DFT results

cubic AlOSr3 (Pm-3m, no. 221), neutral H interstitial (H_i), 40 atoms/cell / LDA (VWN) / near-Fermi-level density of states (DOS, window half-width ≈ 0.4 eV) 0.629 states/eV per atom